Computed values

With HSE06 at r2SCAN's lattice, we obtain for a nearest-neighbor $\mathrm{C_{i}}$–$\mathrm{Al_{Si}}$ pair in 4H-silicon carbide (P6$_{3}$mc, #186) (4H host, defect with charge +1 and Cs point-group symmetry) a bond length C-C (at the defect) of 1.245 Å.